DFT results

Formula & Space group & Method & Formation enthalpy [eV per atom] \\
\hline
SrCu(PO4)F & P212121 & r2SCAN+U & -2.6 \\
Mg$_{5}$Se$_{4}$S & Cmc2$_{1}$ & HSEsol & -1.4 \\
AgCuZnSiTe$_{4}$ & I$\bar{4}$ & HSE06 & -0.3 \\
BiPd2Te2 & P63/mmc & rev-vdW-DF2 & -0.3 \\
Ga$_{4}$As$_{2}$O$_{9}$ & Pbam & r2SCAN & -1.8 \\
PbSe3 & P21/m & r2SCAN+rVV10 & -0.2 \\
Zn2SeS & P-4m2 & r2SCAN+rVV10 & -0.9 \\
AlMoO3 & P21/c & r2SCAN+U & -2.6 \\
Cu2ZnSiTe4 & I-4 & HSE06 & -0.3 \\
Mg$_{2}$NbN$_{3}$ & P2$_{1}$/c & r2SCAN & -1.2 \\
ilmenite CdSnO$_{3}$ & - & HSE06 & -1.5 \\
Tl2SnO3 & Pnma & r2SCAN & -1.2 \\